First-principles data

compound & system & method & result \\
\hline
gallium phosphide (GaP) & Fe substitutional on Ga & r²SCAN & distance from the Fe atom to its nearest neighbour, P (charge 0) 2.33 Å; displacement of the Fe atom from the lattice site (charge 0) 0.03 Å; distance from the Fe atom to its nearest neighbour, P (charge -1) 2.32 Å; displacement of the Fe atom from the lattice site (charge -1) 0.03 Å; distance from the Fe atom to its nearest neighbour, P (charge -2) 2.25 Å; displacement of the Fe atom from the lattice site (charge -2) 0.01 Å \\
cubic aluminum phosphide & Fe substitutional on Al & HSE & distance from the Fe atom to its nearest neighbour, P (charge 0) 2.37 Å; displacement of the Fe atom from the lattice site (charge 0) 0.02 Å; distance from the Fe atom to its nearest neighbour, P (charge -1) 2.38 Å; displacement of the Fe atom from the lattice site (charge -1) 0.02 Å \\